Y$_{8}$GeP$_{3}$Te$_{4}$ in #166 by r2SCAN -> density of states within about 0.4 eV of the Fermi energy 0.313 states/eV per atom
tialite (Al$_{2}$TiO$_{5}$), Mn$_\text{Ti}$, site fraction 1/6 by HSE06 -> a 3.596 Å, cell length b 9.319 Å, c-axis length 9.584 Å, avg. dopant–NN distance (6 neighbors) 1.907 Å, change in average atomic volume -0.630 %
Pt$_{2}$Ag (100) surface in #11, thickness t = 8.1 Å by LDA -> density of states within about 0.2 eV of the Fermi energy 1.222 states/eV per atom
PdAu$_{6}$In$_{2}$ in #12 by PBEsol -> volume 17.4 Å³/atom
Co$_{2}$Ni$_{2}$InSb (11$\bar{2}$0) surface in #187, thickness t = 8.5 Å by HSE06 (remark: not the ground state; doubtful) -> vacuum work function 4.49 eV
BiSb2GaTe6 in Cm, sheet, 1 layer by HSE06+D3 -> ionization potential 5.15 eV
BaSrMgTaO$_{6}$ in #216, K$_\text{Sr}$, site fraction 1/4 by r²SCAN+SOC (remark: doubtful: it includes the strain energy of another functional's geometry) -> substitution energy 4.68 eV
Ag$_{4}$TeO$_{5}$ (001) surface in #87, thickness t = 7.8 Å by HISS (remark: doubtful: this k-mesh is coarse for a metal) -> EA 4.87 eV